| formula | space group | system | theory | remark | specific surface energy [J/m2] |
|---|---|---|---|---|---|
| NiCo₂TiSi₂(100) | Pmn2₁ | 3.6-Å-thick slab | LDA | doubtful: it includes the strain energy of another functional's geometry | 2.3 |
| HfRb₂Cl₆(0001) | R3̄ | 11.6-Å-thick slab | MS-PBEl | doubtful: it includes the strain energy of another functional's geometry | 0.0 |
| AlGaAsSb(110) | Pmc2₁ | 14.4-Å-thick slab | PET-OMat-S (machine-learned potential) | - | 0.4 |
| Pt₂BaSb₂(110) | C2/m | 4.8-Å-thick slab | LDA | doubtful: it includes the strain energy of another functional's geometry | 0.9 |
| InNa₅O₄(100) | Pmmn | 11.0-Å-thick slab | MACE-MPA-0 (machine-learned potential) | - | 0.8 |
| InMgSr₃(001) | Cmcm | 11.5-Å-thick slab | GGA-PBEsol | - | 0.5 |
| Ru₂WNbTa₂(100) | Cmmm | 6.7-Å-thick slab | HISS | doubtful: it includes the strain energy of another functional's geometry | 3.2 |
| Al₂GaAs₃(010) | Cmc2₁ | 10.4-Å-thick slab | r²SCAN | - | 0.7 |
| ScTiGe4 | Amm2 | (010) surface, 9.3 Å film | r²SCAN | doubtful: the cell's symmetry or starting geometry may have kept it from a lower structure | 1.6 |
| NbHfCN(112̄0) | P3m1 | 4.7-Å-thick slab | HSE | doubtful: it includes the strain energy of another functional's geometry | 3.1 |
| Ga₃RhIr₂Mg₃(101̄0) | P6̄2m | 18.8-Å-thick slab | r²SCAN | - | 1.7 |
| Co₅Ir(101̄0) | P6̄2m | 11.3-Å-thick slab | r²SCAN | - | 2.3 |